Simulation summary

formula	space group	system	theory	remark	result
diffusion of the interstitial H along the (211) twin boundary in C11b MoSi2	-	-	PBEsol	not checked against measurements	segregation energy from the same defect in bulk MoSi2 (negative if bound) -0.73 eV
boron nitride (BN)	P63mc	wurtzite phase, under uniaxial tensile stress in the [10-10] direction	r2SCAN	-	lowest phonon frequency (over a small supercell's wavevectors without the translations, negative if imaginary, at 10% tensile strain) 9.70 THz
clean (0001) face of Al2O3 in the alpha phase	-	F atom (bonded to S; F-S 1.60 Å) of intact adsorbed SF4, surface coverage 0.73 nm⁻²	HSE06 ΔSCF on r²SCAN+rVV10 geometries	not checked against measurements; partly dissociated, with a bond stretched by over 18%; at best metastable, as a reacted form is lower; less sure, as electrons probably drifted into a level that the hole pulls down	core-level F 1s binding-energy shift (relative to F bonded to S in gaseous SF4, 1.56 Å from its heavy neighbour) -2.40 eV
cristobalite-like germanium diselenide	I-42d	Ar_i	r²SCAN+rVV10	this charge state isn't settled	distance from the Ar atom to its nearest neighbour, Se (charge +2) 2.77 Å; distance from the Ar atom to its nearest neighbour, Se (charge 0) 2.94 Å; distance from the Ar atom to its nearest neighbour, Se (charge -2) 3.02 Å